Simulation summary

Q: What does r²SCAN+rVV10 give for C16H14Br2S2 in P1?
A: The hole effective mass at 11° from the b axis is 1.4 m0 and the effective mass of holes at 18° to the bc-plane normal is 9.6 m0.